Calculated properties

Li–Ir pair (neutral atoms, isolated), lowest electronic state identified | scalar-relativistic r2SCAN | energy of the next electron configuration found above the lowest (1.1 Å apart): 0.86 eV | energy of the next electron configuration found above the lowest (1.2 Å apart): 0.11 eV | energy of the next electron configuration found above the lowest (1.3 Å apart): 0.60 eV | energy of the next electron configuration found above the lowest (1.6 Å apart): 0.78 eV | energy of the next electron configuration found above the lowest (1.8 Å apart): 0.40 eV | energy of the next electron configuration found above the lowest (2 Å apart): 0.23 eV
C–La pair (neutral atoms, isolated), lowest electronic state identified | scalar-relativistic r2SCAN | energy of the next electron configuration found above the lowest (0.15 Å apart): 0.91 eV | energy of the next electron configuration found above the lowest (0.2 Å apart): 0.96 eV | energy of the next electron configuration found above the lowest (0.25 Å apart): 0.56 eV | energy of the next electron configuration found above the lowest (0.4 Å apart): 0.38 eV | energy of the next electron configuration found above the lowest (0.45 Å apart): 0.54 eV | energy of the next electron configuration found above the lowest (0.5 Å apart): 0.87 eV